When a free-standing (111) film of 3 cation layers cut from polar orthorhombic (Pca21) ZrO2 (polar axis c, with 1 × (F⁻ added on the positive face and O replaced by F on the negative face) per 46 Å² cell) is calculated with r²SCAN+rVV10 (remark: not checked against measurements), the change from the bulk in the spacing between cation layers 1 and 2 (counted from the polarization's positive face) is 0.3 % and the change from the bulk in the spacing between cation layers 2 and 3 (counted from the polarization's positive face) is -0.5 %.
We ran r²SCAN+rVV10 on a vacuum-separated HfO2 (110) slab containing 8 cation planes and constructed from the cubic structure (space group Fm-3m) (with 2 H2O taken up on each face per 36 Å² cell) (remark: not checked against measurements; the film left that phase as it relaxed, and what it became depends on the search) and found that its change from the bulk in the spacing between cation layers 1 and 2 (counted from the surface, mean of both faces) is -16.2 %, its change from the bulk in the spacing between cation layers 2 and 3 (counted from the surface, mean of both faces) is 17.6 %, its change from the bulk in the spacing between cation layers 3 and 4 (counted from the surface, mean of both faces) is -11.8 % and its change from the bulk in the spacing between cation layers 4 and 5 (counted from the surface, mean of both faces) is 15.6 %.
We ran r²SCAN+rVV10 on a free-standing (100) film of 6 cation layers cut from β (C2/m) Ga2O3 (indexed on a 12.2 × 3.0 × 5.8 Å cell, 2×1 cell, with 4 H2O taken up on each face per 35 Å² cell) (remark: not checked against measurements) and found that its change from the bulk in the spacing between cation layers 1 and 2 (counted from the surface, mean of both faces) is 0.1 %, its change from the bulk in the spacing between cation layers 2 and 3 (counted from the surface, mean of both faces) is 0.1 % and its change from the bulk in the spacing between cation layers 3 and 4 (counted from the surface, mean of both faces) is -0.1 %.
When a free-standing wurtzite (P6_3mc) AlN(10-10) slab with 7 cation layers (bare) is calculated with r²SCAN+rVV10 (remark: this method missed its lab check), the change from the bulk in the spacing between cation layers 1 and 2 (counted from the surface, mean of both faces) is -2.7 %, the change from the bulk in the spacing between cation layers 2 and 3 (counted from the surface, mean of both faces) is -0.4 % and the change from the bulk in the spacing between cation layers 3 and 4 (counted from the surface, mean of both faces) is -0.1 %.
We ran r²SCAN+rVV10 on a free-standing (001) film of 6 cation layers cut from brookite (Pbca) TiO2 (indexed on a 9.2 × 5.4 × 5.1 Å cell, with 1 × (O replaced by 2 F) on each face per 50 Å² cell) (remark: not checked against measurements) and found that its change from the bulk in the spacing between cation layers 1 and 2 (counted from the surface, mean of both faces) is -0.8 %, its change from the bulk in the spacing between cation layers 2 and 3 (counted from the surface, mean of both faces) is 0.8 % and its change from the bulk in the spacing between cation layers 3 and 4 (counted from the surface, mean of both faces) is -0.6 %.
We ran r²SCAN+rVV10 on a free-standing Hf0.5Zr0.5O2 slab (parent phase: tetragonal P42/nmc, orientation: (110), cation layers: 6) (indexed on a 3.6 × 3.6 × 5.2 Å cell, Hf and Zr in alternate planes, with 1 NH3 taken up on each face per 26 Å² cell) (remark: not checked against measurements; it may have no barrier to the lower form; only metastable) and found that its change from the bulk in the spacing between cation layers 1 and 2 (counted from the surface, mean of both faces) is 1.5 %, its change from the bulk in the spacing between cation layers 2 and 3 (counted from the surface, mean of both faces) is -1.1 % and its change from the bulk in the spacing between cation layers 3 and 4 (counted from the surface, mean of both faces) is 2.5 %.
When a freestanding (001)-oriented film of θ-phase Al2O3 (C2/m, 6 cation layers thick) (indexed on a 11.8 × 2.9 × 5.6 Å cell, 2×1 cell, with 2 × (O replaced by NH) on each face per 34 Å² cell) is calculated with r²SCAN+rVV10 (remark: not checked against measurements), the change from the bulk in the spacing between cation layers 1 and 2 (counted from the surface, mean of both faces) is 0.8 %, the change from the bulk in the spacing between cation layers 2 and 3 (counted from the surface, mean of both faces) is -0.3 % and the change from the bulk in the spacing between cation layers 3 and 4 (counted from the surface, mean of both faces) is -0.1 %.
We ran r²SCAN+rVV10 on a freestanding (110)-oriented rutile GeO2 (P42/mnm) film 6 cation layers thick (bare) (remark: this method missed its lab check) and found that its change from the bulk in the spacing between cation layers 1 and 2 (counted from the surface, mean of both faces) is 0.8 %, its change from the bulk in the spacing between cation layers 2 and 3 (counted from the surface, mean of both faces) is 0.3 % and its change from the bulk in the spacing between cation layers 3 and 4 (counted from the surface, mean of both faces) is -0.2 %.
We ran r²SCAN+rVV10 on a free-standing wurtzite (P6_3mc) ZnO(11-20) slab with 10 cation layers (at +2% biaxial strain, bare) (remark: this method missed its lab check) and found that its change from the bulk in the spacing between cation layers 1 and 2 (counted from the surface, mean of both faces) is -19.2 %, its change from the bulk in the spacing between cation layers 2 and 3 (counted from the surface, mean of both faces) is 5.4 %, its change from the bulk in the spacing between cation layers 3 and 4 (counted from the surface, mean of both faces) is -2.2 %, its change from the bulk in the spacing between cation layers 4 and 5 (counted from the surface, mean of both faces) is 1.2 % and its change from the bulk in the spacing between cation layers 5 and 6 (counted from the surface, mean of both faces) is -0.8 %.